Simulation summary

1. 4H-silicon carbide, N–As defect pair (N_C–As_Si), minimum-energy configuration at every charge state: HSE (remark: not checked against measurements) shift of the defect formation energy on +1.5% hydrostatic volume change, q = +1, Fermi level pinned at the valence band maximum -63 meV, change in defect formation energy at +2% biaxial strain in the (001) plane for charge state +1, with the Fermi level at the VBM -163 meV, formation enthalpy change of the defect in charge state +1 with uniaxial loading along [100] to -1% strain, preferred orientation, Fermi energy at the valence-band edge 47 meV, formation enthalpy change of the defect in charge state +1 with uniaxial loading along [100] to +1% strain, preferred orientation, Fermi energy at the valence-band edge -51 meV
2. monoclinic hafnia (space group P21/c, monoclinic), Li–Lu defect pair (Li_i–Lu_Hf), minimum-energy configuration at every charge state: HSE (remark: the supercell may bias an open shell's anisotropy; it may have changed its form; not checked against measurements) shift of the defect formation energy on +1.5% hydrostatic volume change, q = +1, Fermi level pinned at the valence band maximum -204 meV, strain-induced shift in formation energy for charge state q = +1 with E_F at the valence band maximum, uniaxial stress along [100], ε = -1% 40 meV